Computed values

With DFT-r2SCAN, we obtain for Sc at the Σ17 (530)/[001] STGB of body-centered cubic Mo (solute swapped for a Mo atom 2.6 Å from the plane of the boundary, one per 0.87 nm² of boundary area) (remark: this method missed its lab check) a segregation energy from a substitutional site in bulk Mo (negative if bound) of 0.23 eV.